formula, symmetry, case, theory, calculated direct band gap [eV], experiment
orthorhombic LiC, Immm, -2% isotropic strain within the (001) plane, PBEsol+D3, 3.356, -
CuAu-type InGaP2, -, -, HSE06 hybrid DFT, 1.884, "Ga0.5In0.5P (alloy, F-43m): band gap = 1.9 eV (298 K, direct, random alloy (disordered Ga/In))"
cubic TiGe, F-43m, -, HSE06 hybrid DFT, 0.746, -
trigonal ScAlN2, P3m1, keeping the GaAlN2 lattice, DFT (PBE), 3.005, -
hexagonal SnO2 (tin dioxide), P6222, -, HSE03, 3.485, "SnO2 (tetragonal, P42/mnm): band gap = 3.6 eV"
monoclinic Si8CGe7, C2, -, r2SCAN meta-GGA, 0.653, -
tetragonal Pb2HfTiO6, P4/mmm, -, LDA+U, 2.035, -
tetragonal BaSrHfZrO6, P42/mmc, -, DFT (PBEsol), 3.419, -
tetragonal AlTaO4 (aluminum tantalate), I41md, -, DFT (PBEsol), 2.567, -
monoclinic YSc2InN4, P2/m, +0.75% isotropic strain within the (001) plane, AM05, 0.695, -
GaAlN2, Pm, +0.75% biaxial strain in the (100) plane, HSE06@PBE, 3.413, -
Rb2Au2Ti2PN3, Fmm2, -, HSE06 hybrid DFT, 1.278, -